First-principles data

TiCo₆Si₂Ge₄ in P6̄m2 was studied in MACE-MPA-0 (machine-learned potential), where its elastic constant C44 equals 81.15 GPa.